{"formula": "rutile TiO₂ supercell (16 formula units) with 1 Lu substituting for Ti and 1 F for O", "case": "lowest arrangement found, stress-free, space group Cm", "xc": "r2SCAN+rVV10", "remark": "not checked against measurements; the rutile cell can't hold a distortion that may lower it", "effective coordination number of Lu": 6, "largest displacement of Lu from its ideal site [Å]": 0.09, "largest displacement of O from its ideal site [Å]": 0.22, "largest displacement of F from its ideal site [Å]": 0.14}